| Crystal | Space group | System | Functional | Remark | Result |
|---|---|---|---|---|---|
| hydroxylated monoclinic HfO2(-111) surface (2.3 terminal OH/nm², 2.3 bridging OH/nm²) | - | surface Hf atom (bonded to 6 O, and to C of the adsorbate; 1.6 Å below the adsorbate-free surface's top heavy atom) beside intact adsorbed (2,4-dimethylpentadienyl)(ethylcyclopentadienyl)ruthenium, coverage 0.76 per nm² | r2SCAN+rVV10 | - | shortest Hf–O bond length 2.02 Å; distance from Hf to its farthest bonded O neighbor 2.24 Å; interatomic distance of the Hf-C bond (substrate to adsorbate) 2.84 Å |
| the reaction RuCl2(CO)2* → RuCl2(CO)* + CO* on Ru(0001) precovered with 5.9 Cl per nm² | - | 1.02 nm² cell | harmonic transition-state theory on rev-vdW-DF2 | this method missed its lab check on clean surfaces' barriers; the barrier may be too high, as the path starts above the reactants' lowest state; the saddle has no imaginary mode on a rigid slab; the barrier may be too low, as DFT didn't follow the whole path; an earlier saddle may be higher | log10 of the forward rate constant in s⁻¹ at 200 °C 0.8; log10 of the forward rate constant in s⁻¹ at 300 °C 2.8; log10 of the forward rate constant in s⁻¹ at 400 °C 4.3 |
| gaseous AlC7ClH17N, the monomer of Al2(tBu)2(NEtMe)2Cl2 | - | from the crystal with space group P-421c, 4 formula units per primitive cell | rev-vdW-DF2 | - | permanent dipole moment 2.25 D |
| H3PO4-mediated aqueous Si–O bond hydrolysis in the Si(OSiH3)2(NH2)-OSiH3 cluster model of SiO_xN_y | - | 3 further explicit waters, etchant at 1 mol/L, associative path | LC-ωPBE-D3(BJ)/SMD//B3LYP-D4 | this method missed its lab check | maximum Gibbs energy rise from the reactants or any minimum to a later transition state at 25 °C 28.7 kJ mol⁻¹; lg(k/s⁻¹) per bond from Eyring theory at 25 °C and c(etchant) = 1 mol/L 7.8 |
| Zn_Rh defect 3.7 Å below the Rh(100) surface | - | - | BEEF-vdW on rescaled rev-vdW-DF2 geometries | the same calculation in rev-vdW-DF2 missed its lab check on pure metals | reaction energy ΔE for host + Zn(s) → Zn-substituted host + Rh(s) -0.42 eV |
| AlH3(N(CH3)3) adsorbed on Al/Ni-terminated NiAl(110) precovered with 1.8 (Cp) per nm² | - | 1.64 nm² cell | rev-vdW-DF2 | this method missed its lab check on clean surfaces; the clean surface's cell may differ in width | adsorption energy penalty vs. the clean surface (positive = weaker binding) 0.09 eV |
| SiH3(ad) on an Ir(111) slab preloaded with 3.1 acac ligands per nm² | - | 1.61 nm² cell, acac: acetylacetonate | rev-vdW-DF2 | this method missed its lab check on clean surfaces; a bond is so stretched that an adsorbate may be little more than its pieces; the layer rearranges into a higher form than its reference, and a lower one may exist; the layer has a lower arrangement that the search missed; the search may have missed a lower arrangement of the layer | formation energy referenced to gas-phase SiH4 and H2 -1.69 eV |
| Chevrel-phase Mo6YSe8 | - | r2SCAN structure | PBEsol | - | Sharvin conductance per unit area through the (0001) plane 0.230 ×10¹⁵ S/m²; Sharvin conductance per unit area through the (10-10) plane 0.0969 ×10¹⁵ S/m²; Sharvin conductance per unit area through the (11-20) plane 0.0973 ×10¹⁵ S/m²; Sharvin conductance per unit area through the (10-11) plane 0.148 ×10¹⁵ S/m² |
| clean Si0.75Ge0.25(001)-2×1 | - | band of the rock of SiH2 bonded to two Si (mixed with the motion of the slab's own bonds; torsion of SiH2 bonded to Si; the lower in wavenumber of 2 such; one mode per cell) at the reacting site after the step Si2H6(g) → Si2H5* + H* (at the two atoms of one dimer (bare Si and bare Si)), 2.4 nm² cell | PBEsol | the product may have lower forms; less sure, as it couples to atoms that were held | harm. freq. 325 cm⁻¹ |
| nickel monosilicide (NiSi) | Pnma, no. 62 | freestanding (001) thin film (t = 0.84 nm), 12 atomic layers, both faces Si-terminated and cut 0.59 Å above the next Ni layer, with 5.9 N atoms/nm² adsorbed in an ordered layer on the top face, 300 K, current along [100] | RPBE on rescaled r2SCAN geometries | not checked against measurements | ballistic conductance per width G/W at -0.2 eV relative to the Fermi level 3.74 G₀/nm; ballistic conductance per width G/W at -0.1 eV relative to the Fermi level 4.39 G₀/nm; ballistic conductance per width G/W at +0.1 eV relative to the Fermi level 4.32 G₀/nm; ballistic conductance per width G/W at +0.2 eV relative to the Fermi level 4.69 G₀/nm |
| monoclinic (P21/c) ZrO2 where Y occupies 6.25% of the cation sites and F occupies 3.12% of the anion sites | - | stress-free, one quasi-random Zr30Y2O62F2 cell | r2SCAN | not checked against measurements | shortest pseudocubic lattice parameter 5.181 Å; b_pc (a_pc ≤ b_pc ≤ c_pc) 5.228 Å; long-axis lattice parameter of the pseudocubic cell 5.358 Å |
| amorphous MoO3 with 4.1 OH per nm² (a model of molybdenum's native oxide) | - | bis(2,4-dimethylpentadienyl)ruthenium adsorbed, 1.46 nm² cell, gas at 10 Pa | transition-state theory on optB88-vdW//r2SCAN+rVV10 | not checked against measurements; a structure isn't fully relaxed; includes a surface proton's move; its electronic state is in doubt; one patch of a glass that a learned potential made; with estimated vibrations | common logarithm of the fraction of sites occupied by the intact molecule at equilibrium at 250 °C, disregarding reactions -0.7 |